Simulation summary

hP12-WB2 (P63/mmc), Bi substituting for W, 1 in 16 | r2SCAN | lattice constant a 3.027 Å | lattice constant c 14.19 Å | mean distance from the doped site to its 10 nearest neighbours 2.556 Å | change in volume per atom 2.777 %
La4Cu3S4O4 (#42) | r2SCAN | lattice constant a 8.008 Å | lattice constant b 8.008 Å | lattice constant c 16.64 Å
ordered AlSb0.75P0.25 (#215) | r2SCAN | lattice constant a 5.998 Å
BeCu2SiSe4 (#121), point defect Sb_{Se}, 1 in 16 | r2SCAN | lattice constant a 5.329 Å | lattice constant c 11.27 Å | mean distance from the doped site to its 4 nearest neighbours 2.477 Å | change in volume per atom 1.498 %
Pt2Zn3Sn2 (#194), point defect As_{Sn}, 1 in 12 | r2SCAN | lattice constant a 4.329 Å | lattice constant c 15.55 Å | mean distance from the doped site to its 7 nearest neighbours 2.769 Å | change in volume per atom -0.612 %
Pt5In (C2/m) | r2SCAN | lattice constant a 4.886 Å | lattice constant b 8.537 Å | lattice constant c 4.854 Å | density 18.96 g/cm³ | mean distance to the nearest neighbour 2.805 Å | β of the conventional cell 109.4 °
AlB2-type MgB2, point defect Nb_{Mg}, 12.5% Nb | r2SCAN | lattice constant a 3.068 Å | lattice constant c 3.482 Å | mean distance from the doped site to its 12 nearest neighbours 2.469 Å | change in volume per atom -0.815 %
ZrNi4Ga (#216) | r2SCAN | lattice constant a 6.731 Å
WMn2 (Fd-3m) | r2SCAN | lattice constant a 6.630 Å
cubic double perovskite Sr2AlNbO6, point defect Pb_{Al}, 1 in 4 | r2SCAN | lattice constant a 7.930 Å | mean distance from the doped site to its 6 nearest neighbours 2.177 Å | change in volume per atom 5.591 %
Cs4RuO4 (C2/m) | HSE06 | lattice constant a 10.53 Å | lattice constant b 6.691 Å | lattice constant c 6.821 Å | density 5.119 g/cm³ | mean distance to the nearest neighbour 2.347 Å | β of the conventional cell 109.9 °
SrGe2P2 (#166), point defect S_{P}, 1 in 14 | r2SCAN+rVV10 | lattice constant a 3.905 Å | lattice constant c 24.96 Å | mean distance from the doped site to its 3 nearest neighbours 2.789 Å | change in volume per atom 0.640 %
Ti6Co5Cu (#71) | r2SCAN | lattice constant a 4.246 Å | lattice constant b 6.003 Å | lattice constant c 12.74 Å
MgLa2SnO6 (#148), point defect Zr_{La}, 1 in 6 | r2SCAN | lattice constant a 5.698 Å | lattice constant c 14.00 Å | mean distance from the doped site to its 3 nearest neighbours 2.009 Å | change in volume per atom 1.883 %
LaIrPtGa2 (Cmme), Co substituting for Pt, 1 in 6 | PBEsol | lattice constant a 6.076 Å | lattice constant b 6.083 Å | lattice constant c 10.05 Å | mean distance from the doped site to its 5 nearest neighbours 2.375 Å | change in volume per atom -1.127 %
Fr2CrSe2 (#72) | PBEsol | lattice constant a 7.452 Å | lattice constant b 14.57 Å | lattice constant c 6.699 Å
Ag5Al4 (I4/mmm) | r2SCAN | lattice constant a 8.750 Å | lattice constant c 3.857 Å | density 7.280 g/cm³ | mean distance to the nearest neighbour 2.790 Å | shortest distance between two atoms 2.787 Å
Sc4Au2CuGa (#166), point defect Sn_{Ga}, 1 in 4 | r2SCAN | lattice constant a 4.747 Å | lattice constant c 23.31 Å | mean distance from the doped site to its 14 nearest neighbours 3.167 Å | change in volume per atom 1.364 %
Ti2ZrMoSe8 (C2/m) | r2SCAN+rVV10 | lattice constant a 12.30 Å | lattice constant b 7.166 Å | lattice constant c 6.200 Å | density 5.559 g/cm³ | mean distance to the nearest neighbour 2.569 Å | β of the conventional cell 90.22 °
HfTaRu2 (#225) | r2SCAN | lattice constant a 6.378 Å | density 14.37 g/cm³ | mean distance to the nearest neighbour 2.762 Å | mean distance from Ru to its 8 nearest neighbours 2.762 Å
chalcopyrite ZnGeP2, point defect Pb_{Ge}, 25% Pb | HSE06 | lattice constant a 5.543 Å | lattice constant c 10.96 Å | mean distance from the doped site to its 4 nearest neighbours 2.554 Å | change in volume per atom 4.630 %
Ti3TaGa2C2 (#156), point defect N_{C} (next to 6 Ti), 1 in 8 | r2SCAN | lattice constant a 3.062 Å | lattice constant c 13.41 Å | mean distance from the doped site to its 6 nearest neighbours 2.096 Å | change in volume per atom -0.702 %
GaBP2 (#115), point defect Si_{B}, 12.5% Si | r2SCAN | lattice constant a 3.529 Å | lattice constant c 5.139 Å | mean distance from the doped site to its 4 nearest neighbours 2.279 Å | change in volume per atom 2.295 %
Y2MnS4 (#36), point defect N_{S} (site 4 of 4), 1 in 16 | r2SCAN (remark: not the ground state) | lattice constant a 3.766 Å | lattice constant b 12.29 Å | lattice constant c 12.60 Å | mean distance from the doped site to its 4 nearest neighbours 2.205 Å | change in volume per atom -3.465 %
GdPd2In (Fm-3m), Y substituting for Gd, 1 in 8 | PBEsol | lattice constant a 6.726 Å | mean distance from the doped site to its 8 nearest neighbours 2.903 Å | change in volume per atom -0.172 %
AgCu2Al4 (#42) | r2SCAN | lattice constant a 3.932 Å | lattice constant b 3.933 Å | lattice constant c 26.51 Å | density 5.555 g/cm³ | mean distance to the nearest neighbour 2.643 Å | mean distance from Al to its 12 nearest neighbours 2.766 Å
In7GaAs4Sb4 (#6), point defect Ge_{As} (site 1 of 4), 1 in 8 | r2SCAN | lattice constant a 7.740 Å | lattice constant b 4.387 Å | lattice constant c 14.80 Å | mean distance from the doped site to its 4 nearest neighbours 2.570 Å | change in volume per atom -0.214 %
Si6C (#160), point defect Ge_{C} (site 1 of 2), 1 in 8 | r2SCAN | lattice constant a 3.674 Å | lattice constant c 63.47 Å | mean distance from the doped site to its 4 nearest neighbours 2.419 Å | change in volume per atom 2.113 %
WMoS2Te2 (#160), point defect N_{S} (next to 3 Mo), 1 in 8 | r2SCAN+rVV10 | lattice constant a 3.340 Å | lattice constant c 40.10 Å | mean distance from the doped site to its 3 nearest neighbours 1.986 Å | change in volume per atom -0.973 %
MgSnO2 (#25), point defect Ge_{Sn} (site 1 of 2), 1 in 6 | r2SCAN+rVV10 | lattice constant a 3.621 Å | lattice constant b 11.58 Å | lattice constant c 4.642 Å | mean distance from the doped site to its 4 nearest neighbours 2.139 Å | change in volume per atom -2.640 %
GeS2 (#43), point defect Fe_{Ge} (site 1 of 2), 1 in 12 | HSE06 | lattice constant a 10.63 Å | lattice constant b 22.86 Å | lattice constant c 8.643 Å | mean distance from the doped site to its 4 nearest neighbours 2.251 Å | change in volume per atom 1.064 %
Rh2CuAl8 (C2/m), Si substituting for Al (13-fold site), 1 in 24 | r2SCAN | lattice constant a 6.922 Å | lattice constant b 13.59 Å | lattice constant c 4.699 Å | mean distance from the doped site to its 13 nearest neighbours 2.830 Å | change in volume per atom -0.433 %